DFT (r2SCAN) gives the Mg-Rh-Au compound Mg2RhAu4 [I4/mmm] a field gradient Vzz (Rh) of -1.43 ×10²¹ V/m².

r²SCAN+SOC predicts that ScFe4Sn6 [I-42m] has a magnetic anisotropy constant of -0.84 MJ/m³ and a magnetic anisotropy energy of -0.29 meV per magnetic atom.

r²SCAN+SOC gives CaFeRuGe2 [I-4m2] an orbital moments (spins along c, Ru) of -0.013 μB and an orbital moments (spins along a, Fe) of 0.068 μB.

DFT (r2SCAN) gives GaSc4SiN2 [P-6m2] a daylight through a 10 nm film of 31 %.

r²SCAN+rVV10 predicts that NH4NaPO3F·H2O [Pc] has a rms displacement at 298 K (O, a) of 0.137 Å, a rms displacement at 298 K (O, b) of 0.146 Å, a rms displacement at 298 K (O, c) of 0.138 Å, a rms displacement at 298 K (N, a) of 0.139 Å, a rms displacement at 298 K (N, b) of 0.137 Å and a rms displacement at 298 K (N, c) of 0.141 Å.

DFT (r2SCAN) gives PrCo4B4 (praseodymium cobalt boride) [P4_2/n] a mean Bader charge (Co) of 0.03 e.

r²SCAN+SOC gives Hg3MnS2F6 [P-3m1] an orbital moments (spins along c, Mn) of -0.016 μB and an orbital moments (spins along a, Mn) of -0.016 μB.

r²SCAN with HSE06 band edges predicts that V5Si3 on Cd2SeTe(001) (remark: this method failed its lab check) has an electron barrier of 0.03 eV and a hole barrier of 1.07 eV.

DFT (r2SCAN) gives the 193Ir Mössbauer spectrum of Y3Ir2PdIn3 [P-62m] a quadrupole splitting (Ir) of 4.80 mm/s, a field gradient Vzz (Ir) of 31.1 ×10²¹ V/m² and a field gradient's asymmetry (Ir) of 0.00.

DFT (r2SCAN) gives the La-Pt-Ga compound La2PtGa3 [Fmmm] a field gradient Vzz (Pt) of 50.7 ×10²¹ V/m² and a field gradient's asymmetry (Pt) of 0.04.

DFT (r2SCAN) gives the Fe-Rh-Ir compound FeRh2Ir [Cmmm] a quadrupole coupling size (Ir) of 61.2 MHz and a highest NQR line (Ir) of 30.8 MHz.

DFT (r2SCAN) gives silver (Ag) [R-3m] a lowest plasmon of 3.30 eV and a width of clear window above plasmon of 0.00 eV.

DFT (r2SCAN) predicts that the Sc-Co-In compound Sc4Co2In5 [P2/m] has a Curie temperature of 296 K and a magnon bandwidth of 697 meV.

r²SCAN+rVV10 with HSE06 band edges predicts that a Mn_Ba center in Ba3P2Se8 [P2_1/c] (site 4e at 0.42 0.52 0.33, in the growth that favours it most) has a formation energy with Fermi level at valence band top (charge +3) of 1.85 eV, a formation energy with Fermi level at valence band top (charge +2) of 1.80 eV, a formation energy with Fermi level at valence band top (charge +1) of 1.78 eV, a formation energy with Fermi level at valence band top (charge 0) of 1.89 eV and a formation energy with Fermi level at valence band top (charge -1) of 3.91 eV.

r²SCAN with HSE06 band edges gives a native vanadium interstitial in tetragonal zircon bismuth vanadate [I4_1/amd] (remark: further charges may be stable) a transition level below conduction band (+2/+1) of 0.48 eV.

r²SCAN with HSE06 band edges gives interstitial Ba in BaSr3O4 [Cmmm] (in the growth that favours it most) a formation energy with Fermi level in mid gap of 2.27 eV.

r²SCAN+SOC gives the Zr-Mn-Ni compound Zr5Mn4Ni [P4/mmm] a magnetic anisotropy constant of 0.29 MJ/m³ and a magnetic anisotropy energy of 0.082 meV per magnetic atom.

HSE06+SOC predicts that negative charge carriers (e⁻) in sodium yttrium oxide (NaYO2) [C2/c] has a Seebeck coefficient at 300 K (doping 1e+18 per cm³) of -393 μV/K, a Seebeck coefficient at 300 K (doping 1e+19 per cm³) of -206 μV/K, a Seebeck coefficient at 300 K (doping 1e+20 per cm³) of -103 μV/K and a Seebeck coefficient at 300 K (doping 1e+21 per cm³) of -54 μV/K.

DFT (r2SCAN) gives Na2Ca3BiO6 (sodium calcium bismuth oxide) [C2/m] a computed band gap of 0.43 eV.

HSE06+SOC predicts that holes in BaBi2O6 (barium bismuth oxide) [Fddd] has a highest power factor over relaxation time (300 K) of 8.1 ×10¹⁰ W/(m K² s), a highest power factor over relaxation time (600 K) of 21 ×10¹⁰ W/(m K² s) and a highest power factor over relaxation time (900 K) of 25 ×10¹⁰ W/(m K² s).

DFT (r2SCAN) predicts that recoil-free γ-ray resonance absorption by gold-197 in Ce-Au-Al compound CeAuAl3 [I4mm] has a quadrupole splitting (Au) of -0.13 mm/s, a field gradient Vzz (Au) of -1.18 ×10²¹ V/m² and a field gradient's asymmetry (Au) of 0.13.

r²SCAN+SOC predicts that negative charge carriers (e⁻) in SnSb2Te4 [R-3m] (remark: The undoped crystal's own electrons and holes change the coefficient by 10 μV/K or more up to 10¹⁸ per cm³ at 300 K, up to 10¹⁹ at 600 K and up to 10²⁰ at 900 K, and the second set's often at heavier doping and lower temperature too. Those values, of which some even have their sign reversed, hang on the gap, and on giving electrons and holes the same relaxation time. r2SCAN usually makes a gap too narrow. HSE06 gives these bands a gap of 0.12 eV) has a Seebeck coefficient at 600 K (doping 1e+18 per cm³) of 76 μV/K, a Seebeck coefficient at 600 K (doping 1e+19 per cm³) of -86 μV/K, a Seebeck coefficient at 600 K (doping 1e+20 per cm³) of -132 μV/K and a Seebeck coefficient at 600 K (doping 1e+21 per cm³) of -111 μV/K.

DFT (r2SCAN) gives Ti2IrN [R-3m] a quadrupole coupling size (Ir) of 331 MHz and a highest NQR line (Ir) of 166 MHz.

r²SCAN with HSE06 band edges predicts that a Ca_i center in ordered Sr0.2Ca0.8O [C2/m] (in the growth that favours it most) has a formation energy with Fermi level at valence band top (charge +2) of -1.99 eV.

r²SCAN+SOC gives LiBa2Si3 (lithium barium silicide) [Fddd] (remark: The undoped crystal's own electrons and holes change the coefficient by 10 μV/K or more up to 10¹⁹ per cm³ at 300 K, up to 10²⁰ at 600 K and up to 10²¹ at 900 K, and the second set's often at heavier doping and lower temperature too. Those values, of which some even have their sign reversed, hang on the gap, and on giving electrons and holes the same relaxation time. r2SCAN usually makes a gap too narrow. HSE06 gives these bands a gap of 0.34 eV) a undoped Seebeck coefficient with scattering by density of states (900 K) of -38 μV/K.

r²SCAN+rVV10 gives recoil-free γ-ray resonance absorption by gold-197 in Rb3NaAu2Sb2 (rubidium sodium gold antimonide) [Pm] a quadrupole splitting (Au) of -5.16 mm/s, a field gradient Vzz (Au) of -48.6 ×10²¹ V/m² and a field gradient's asymmetry (Au) of 0.09.

DFT (r2SCAN) gives the Hf-Nb-Mn compound HfNbMn [Imma] (remark: With all its spins parallel, the crystal lies 39 meV per spin above this order in r2SCAN, which is far less than in the model. So its spins don't follow the model, and none of these values can be relied on) a Neel temperature of 361 K, a mean field temperature of 507 K, a Curie Weiss temperature of -333 K, a magnon bandwidth of 117 meV, a fastest magnon speed of 49 km/s and a slowest magnon speed of 38 km/s.

DFT (r2SCAN) gives the Mg-Pd-Au compound Mg2Pd2Au [C2/m] a field gradient Vzz (Au) of 15.7 ×10²¹ V/m², a field gradient's asymmetry (Au) of 0.69, a quadrupole coupling size (Au) of 208 MHz and a highest NQR line (Au) of 112 MHz.

r²SCAN with HSE06 band edges gives a Si_Hf center in HfSrSi3O9 [P-6c2] (in the growth that favours it most) a formation energy with Fermi level in mid gap of 1.37 eV.

DD-RSH-CAM predicts that a Cu_Nb center in KCu2NbSe4 (potassium copper niobium selenide) [Ama2] has a transition level above valence band (-2/-3) of 2.01 eV and a transition level below conduction band (-2/-3) of 0.72 eV.

DFT (r2SCAN) predicts that ZrAuZn2 [Cmcm] has a quadrupole coupling size (Au) of 148 MHz and a highest NQR line (Au) of 78.1 MHz.

DFT (r2SCAN) predicts that the Nb-Cr-Co compound Nb2CrCo3 [R-3m] has a Curie Weiss temperature of 279 K.